| Crystal | Case | Functional | Remark | Result |
|---|---|---|---|---|
| isolated P⁰–Tl⁰ atom pair | classical trajectories on the repulsive branch of the lowest potential curve found, at the stated c.m. energy | scalar-relativistic PBE0 | not checked against measurements | momentum-transfer cross section at 100 eV 4.22 Å²; momentum-transfer cross section at 300 eV 2.63 Å²; momentum-transfer cross section at 1000 eV 1.42 Å²; momentum-transfer cross section at 3000 eV 0.716 Å² |
| isolated Zn⁰–Sn⁰ atom pair | classical trajectories on the repulsive branch of the lowest potential curve found, at the stated c.m. energy | scalar-relativistic LDA | not checked against measurements | momentum-transfer cross section at 100 eV 4.40 Å²; momentum-transfer cross section at 300 eV 2.84 Å²; momentum-transfer cross section at 1000 eV 1.55 Å²; momentum-transfer cross section at 3000 eV 0.821 Å² |
| isolated N⁰–Ca⁰ atom pair | classical trajectories on the repulsive branch of the lowest potential curve found, at the stated c.m. energy | scalar-relativistic CCSD(T) | not checked against measurements; less sure, as one determinant describes the pair poorly | momentum-transfer cross section at 100 eV 2.02 Å² |
| an isolated pair of neutral S and La atoms | lowest electronic state found, classical scattering by the repulsive part of the potential, by centre-of-mass energy | scalar-relativistic MP2 | not checked against measurements | momentum-transfer cross section at 100 eV 4.68 Å²; momentum-transfer cross section at 300 eV 2.80 Å²; momentum-transfer cross section at 1000 eV 1.36 Å² |
| an isolated pair of neutral Kr and Os atoms | lowest electronic state found, classical scattering by the repulsive part of the potential, by centre-of-mass energy | scalar-relativistic MP2 | not checked against measurements; less sure, as one determinant describes the pair poorly | momentum-transfer cross section at 100 eV 4.96 Å²; momentum-transfer cross section at 300 eV 3.23 Å²; momentum-transfer cross section at 1000 eV 1.83 Å²; momentum-transfer cross section at 3000 eV 1.01 Å² |
| isolated Be⁰–Lu⁰ atom pair | classical trajectories on the repulsive branch of the lowest potential curve found, at the stated c.m. energy | scalar-relativistic CCSD(T) | not checked against measurements; less sure, as one determinant describes the pair poorly | momentum-transfer cross section at 100 eV 2.39 Å²; momentum-transfer cross section at 300 eV 1.30 Å²; momentum-transfer cross section at 1000 eV 0.603 Å²; momentum-transfer cross section at 3000 eV 0.266 Å² |
| isolated Tl⁰–Pb⁰ atom pair | classical trajectories on the repulsive branch of the lowest potential curve found, at the stated c.m. energy | scalar-relativistic r²SCAN | not checked against measurements | momentum-transfer cross section at 100 eV 6.33 Å²; momentum-transfer cross section at 300 eV 4.25 Å²; momentum-transfer cross section at 1000 eV 2.52 Å²; momentum-transfer cross section at 3000 eV 1.45 Å² |
| isolated Co⁰–Tl⁰ atom pair | classical trajectories on the repulsive branch of the lowest potential curve found, at the stated c.m. energy | scalar-relativistic PBE0 | not checked against measurements | momentum-transfer cross section at 100 eV 4.72 Å²; momentum-transfer cross section at 300 eV 2.97 Å²; momentum-transfer cross section at 1000 eV 1.65 Å²; momentum-transfer cross section at 3000 eV 0.921 Å² |
| isolated Se⁰–Au⁰ atom pair | classical trajectories on the repulsive branch of the lowest potential curve found, at the stated c.m. energy | scalar-relativistic PBE0 | not checked against measurements | momentum-transfer cross section at 100 eV 4.84 Å²; momentum-transfer cross section at 300 eV 3.21 Å²; momentum-transfer cross section at 1000 eV 1.83 Å²; momentum-transfer cross section at 3000 eV 1.01 Å² |
| isolated He⁰–Au⁰ atom pair | classical trajectories on the repulsive branch of the lowest potential curve found, at the stated c.m. energy | scalar-relativistic r²SCAN | not checked against measurements | momentum-transfer cross section at 100 eV 1.73 Å²; momentum-transfer cross section at 300 eV 0.928 Å²; momentum-transfer cross section at 1000 eV 0.408 Å²; momentum-transfer cross section at 3000 eV 0.163 Å² |
| isolated Mg⁰–Ba⁰ atom pair | classical trajectories on the repulsive branch of the lowest potential curve found, at the stated c.m. energy | scalar-relativistic Hartree-Fock | not checked against measurements | momentum-transfer cross section at 100 eV 4.47 Å²; momentum-transfer cross section at 300 eV 2.43 Å²; momentum-transfer cross section at 1000 eV 1.20 Å²; momentum-transfer cross section at 3000 eV 0.560 Å² |
| isolated In⁰–Lu⁰ atom pair | classical trajectories on the repulsive branch of the lowest potential curve found, at the stated c.m. energy | scalar-relativistic r²SCAN | not checked against measurements | momentum-transfer cross section at 100 eV 5.40 Å²; momentum-transfer cross section at 300 eV 3.43 Å²; momentum-transfer cross section at 1000 eV 1.98 Å²; momentum-transfer cross section at 3000 eV 1.12 Å² |